DFT results

a regular Si-Si bond near the interface of SiO2 on Si(001) under 1.5% biaxial compression (1.5 Å into the Si from interface 1, at a site bonded to 1 O + 3 Si) was studied in hybrid DFT (HSE06) (remark: one site in one model), where its shortest distance across the site, Si-Si (charge state 0) equals 2.30 Å.